formula, symmetry, system, theory, remark, result
zinc-blende InP, -, "ε_[111] = +1%, uniaxial", GFN1-xTB (tight binding), -, "energy relative to the unstrained cell 0.713 meV/atom; uniaxial stress, positive in tension 0.870 GPa"
cubic LuPtSb, F-43m, lattice fixed to that of LuNiSb, DFT (LDA), -, calculated band gap 0.73 eV
trigonal MgBeSe2, P3m1, -, PET-OMAD-S (machine-learned potential), -, elastic constant C44 21.43 GPa; Poisson's ratio (Hill average) 0.298; longitudinal speed of sound in a polycrystal 4.962 km/s; transverse speed of sound in a polycrystal 2.660 km/s; elastic Debye temperature 319.2 K
hexagonal LaAuGe, P63mc, "[0001] axis strained by +1.6%, remaining dimensions unchanged", revPBE, doubtful, density of states within about 0.2 eV of the Fermi level 0.300 states/eV per atom